Simulation summary

Task: estimate the r2SCAN result for gallium antimonate (GaSbO₄) (#18).
Answer: ΔE_f -1.78 eV/atom

Task: estimate the HSE06, as a correction to r2SCAN+rVV10 result for the CsCaYTe₃ (101) surface (#11).
Answer: IP (HSE06) 4.68 eV and electron affinity χ of the lowest-energy surface calculated with HSE06 2.69 eV

Task: estimate the r2SCAN result for LuYO3 (P63/mmc).
Answer: average volume per atom 14.6 Å³ per atom

Q: What does r2SCAN give for ZrMnGe (#189)?
A: The ΔE_f is -0.71 eV/atom.

Task: estimate the r2SCAN result for TaVO5 (P4/n).
Answer: net spin moment 0.00 μB per atom

Task: estimate the r2SCAN+rVV10 result for the (110) surface of BaLa2Te4 (I-42d).
Answer: surface energy γ 0.66 J/m2

Task: estimate the r2SCAN result for Cs2AuF (Pnma).
Answer: r2SCAN high-frequency relative permittivity 3.38

Task: estimate the r2SCAN result for the Ti₄Ni₃Pd₉ (101̄1) surface (#187) (non-spin-polarized).
Answer: surface energy γ 2.00 J/m2

Task: estimate the r2SCAN result for the Ca₃Lu₄O₉ (201) surface (#12).
Answer: surface energy γ 1.42 J/m2

Q: What does the study of adsorption in HSE06 (starting from r2SCAN's structures) give for the Ni₁₁AuSn₄Te₈ (0001) surface (#194)?
A: The COOH adsorption energy (HSE06) is -0.32 eV, the HCOO adsorption energy (HSE06) is -0.40 eV and the E_ads(COOH) − E_ads(HCOO) (HSE06) is 0.09 eV.

Task: estimate the r2SCAN result for Y₄GeTe₃ (#65).
Answer: theoretical density 5.89 g/cm^3, energy above the convex hull of competing phases 4 meV per atom, energy of cohesion 4.92 eV/atom and density of states at the Fermi energy 0.38 per eV per atom

Q: What does r2SCAN give for Sr₃AcMnFeTi₂O₁₂ (#141)?
A: The largest atom-resolved magnetic moment is 3.88 Bohr magnetons, the saturation magnetisation μ_0M_s is 0.00 T and the energy by which FM order is favored over the best competing order is -17 meV per magnetic atom.

Q: What does PBEsol give for RuOs (#51)?
A: The net spin moment is 0.00 μB per atom.

Task: estimate the r2SCAN+rVV10 result for the Rh₄GaGeAs₂ (011) surface (#6).
Answer: surface energy γ 1.58 J/m2

Q: What does rev-vdW-DF2 give for bismuth selenide (Bi₂Se₃) (#15)?
A: The theoretical density is 7.18 g/cm^3 and the energy above the convex hull of competing phases is 64 meV per atom.
In the lab, Bi2Se3 (tetradymite, R-3m) shows a density of 7.51 g/cm³.

Task: estimate the r2SCANh result for AgZn₇Al₇GeP₈S₈ (#160).
Answer: calculated E_g 1.57 eV